Simulation summary

## ZrCo2RuB (space group P4/mmm)
DFT-r2SCAN results
energy of formation: -0.37 eV per atom

## MgCa5 (space group Cmmm)
DFT-r2SCAN results
energy of formation: 0.00 eV per atom